First-principles data

crystal	space group	system	method	average linear CTE (300–1200 K, MD with a universal MLIP) [×10⁻⁶ K⁻¹]
6H-gallium(III) arsenide	P6₃mc	temperature: 1200	PET-MAD, by classical dynamics	8.7
BeAl₂SnAs₄	I4̄	temperature: 1200	PET-MAD, by classical dynamics	8.2